First-principles data

1. Pb4Zr3TiO12 in P1, Ti_{Zr} defect, Wyck. 1a, frac. coords. 0.14 0.69 0.37: r²SCAN with HSE06 band edges acceptor ionization energy (0/1−) 3.48 eV, (0/1−) thermodynamic transition level below the conduction band edge 0.49 eV, (1−/2−) thermodynamic transition level above the valence band edge 3.60 eV, (1−/2−) thermodynamic transition level below the conduction band edge 0.37 eV
2. diamond cubic Si in Fd-3m, P on Si's site next to interstitial Si: HSE (remark: the host may rearrange around P_Si–Si_i(+3); P_Si–Si_i(+1) has rearranged away from the named sites; at or just beyond a band edge in HSE06) (3+/1+) thermodynamic transition level above the valence band edge -0.07 eV, (3+/1+) thermodynamic transition level below the conduction band edge 1.22 eV